r²SCAN predicts that Mo3Te4 (R-3) has a R at λ = 450 nm of 42 %, a R at λ = 550 nm of 38 %, a R at λ = 633 nm of 40 % and a R at λ = 650 nm of 41 %.
r²SCAN gives SnTaTi2 (Cmcm, no. 63) a R at λ = 450 nm of 46 %, a R at λ = 550 nm of 50 %, a R at λ = 633 nm of 52 % and a R at λ = 650 nm of 52 %.
r²SCAN gives Zn5PdCa6 (Cmmm, no. 65) a R at λ = 450 nm of 47 %, a R at λ = 550 nm of 46 %, a R at λ = 633 nm of 60 % and a R at λ = 650 nm of 65 %.
r²SCAN gives IrRh2Co (I-4m2, no. 119) a R at λ = 450 nm of 75 %, a R at λ = 550 nm of 77 %, a R at λ = 633 nm of 77 % and a R at λ = 650 nm of 76 %.